Simulation summary

Compound	System	Method	Remark	Infrared band strength per cell for out-of-plane polarisation [km/mol]
low-cristobalite SiO2(101) (single-silanol coverage: 4.9 nm⁻²)	band of the bend of OH bonded to Si (the 3rd highest in wavenumber of 3 such; 3 modes per cell) at the reacting site after the step O-H* + Si(nPr)(OMe)3 → O-Si(nPr)(OMe)2* + MeOH, 1.6 nm² per periodic cell	GGA-PBEsol	not checked against measurements; the product may have lower forms	51